Calculated properties

Formula  Symmetry  Method  Result
Mg$_6$GaBi  Amm2  r2SCAN  formation energy -0.04 eV per atom
Sc$_3$Zr$_2$In$_4$  C2/m  r2SCAN  net magnetic moment 0.00 μB per atom